Simulation summary

We ran r2SCAN on Al(Si) in tetragonal CoFe4IrSi2 (P-4m2) (1 out of 8) (remark: doubtful: it includes the strain energy of another functional's geometry) and found that its ΔE_sub is -0.04 eV.